Simulation summary

Task: estimate the PBE0@PBE result for a 2D slab of BiSbSeTe2 (ε_biax = -3% in plane) (remark: doubtful: the step to a band edge, which was taken from another method's bands, may not hold here).
Answer: ionization potential 5.23 eV

Q: What does r2SCAN give for a sheet of ZrS2 (-1.5% biaxial strain in its plane)?
A: The ionization potential is 6.70 eV.

Task: estimate the LDA result for a 2D slab of ScSbSe2Te (remark: doubtful).
Answer: ionization potential 4.80 eV

Task: estimate the r2SCAN result for a 2D slab of Hf3S4Se2 (ε_biax = +1.5% in plane) (remark: doubtful).
Answer: ionization potential 6.38 eV

Q: What does HSEsol give for a 2D slab of stannous selenide (remark: doubtful)?
A: The ionization potential is 5.90 eV.

Task: estimate the r2SCAN+rVV10 result for a 2D slab of NbTaPdS6 (ε_biax = +4% in plane).
Answer: ionization potential 5.84 eV

Task: estimate the HSE06@PBE result for a 2D slab of arsenious sulfide (uniaxially strained in-plane by -2%, normal to a shortest lattice vector).
Answer: ionization potential 6.23 eV

Q: What does PBE give for a 2D slab of Re2WS3Se3 (remark: doubtful)?
A: The ionization potential is 4.47 eV.